First-principles data

When the reaction Sn-O + H2 → Sn-H + H-O of one molecule with one Sn-O bond in ZnSnO₃ glass (after reaction at a representative 2.18 Å Sn–O bond, attacked Sn with 6 O neighbours, leaving O with 1 Zn and 2 Sn at 96°, 118° to the bond) is calculated with r2SCAN+rVV10 (remark: a learned potential made the glass; reducing the cations instead may be far more favourable; the molecule falls apart with no barrier), the net charge on the attacked Sn by Bader partitioning is 2.29 e, the QTAIM charge of the leaving O atom is -1.31 e, the Bader effective charge of the attacking H atom from the molecule is -0.29 e and the net Bader charge on the transferring H is 0.63 e.